CaZnZrS4 [P4122]
functional: r²SCAN
density: 3.45 g/cc
ΔE vs. competing phases: 74 meV atom⁻¹
energy of cohesion: 4.68 eV per atom

La3Au5Si2 [#6]
functional: r²SCAN
density: 10.46 g/cc
ΔE vs. competing phases: 28 meV atom⁻¹
energy of cohesion: 4.67 eV per atom
total density of states (TDOS) at EF: 0.45 per eV per atom

ScAs3Se6 [#11]
functional: r²SCAN+rVV10
density: 4.95 g/cc
ΔE vs. competing phases: 34 meV atom⁻¹
energy of cohesion: 3.52 eV per atom

tetragonal CsAuBr3 perovskite [#139]
functional: r²SCAN+rVV10
density: 5.69 g/cc
ΔE vs. competing phases: -47 meV atom⁻¹
energy of cohesion: 2.83 eV per atom

ZnNiBO4 [#62]
functional: r²SCAN+U
density: 5.27 g/cc
ΔE vs. competing phases: 20 meV atom⁻¹

NaTiHg [P-1]
functional: r²SCAN
density: 6.63 g/cc
ΔE vs. competing phases: 65 meV atom⁻¹
energy of cohesion: 2.20 eV per atom
total density of states (TDOS) at EF: 0.58 per eV per atom

Ag2TiNbS4 [#143]
functional: r²SCAN+rVV10
density: 5.42 g/cc
ΔE vs. competing phases: 10 meV atom⁻¹
energy of cohesion: 4.82 eV per atom
total density of states (TDOS) at EF: 0.18 per eV per atom

In6B [#8]
functional: r²SCAN
density: 6.47 g/cc
energy of cohesion: 2.87 eV per atom
total density of states (TDOS) at EF: 0.25 per eV per atom

SrAg2SnO4 [P-1]
functional: r²SCAN
density: 7.02 g/cc
ΔE vs. competing phases: 43 meV atom⁻¹
energy of cohesion: 4.33 eV per atom

ZrV2O6 [#41]
functional: r²SCAN+U
density: 5.23 g/cc
ΔE vs. competing phases: 14 meV atom⁻¹

MnMoN2 [#57]
functional: r²SCAN
density: 7.39 g/cc
energy of cohesion: 5.24 eV per atom

Ta2SiO7 [#5]
functional: r²SCAN+rVV10
density: 6.78 g/cc
ΔE vs. competing phases: 16 meV atom⁻¹
energy of cohesion: 7.24 eV per atom